Ge2MgSe3 [Immm] by r²SCAN → conduction-band effective mass 0.15 m0
Fr3K2H5 [C2/m] by r2SCAN+rVV10 → conduction-band effective mass 0.46 m0
Ru2As3P [Pm] by r²SCAN → conduction-band effective mass 0.76 m0
C28H28Br2N4O10Zn [P-1] by r2SCAN+rVV10 → conduction-band effective mass 9.00 m0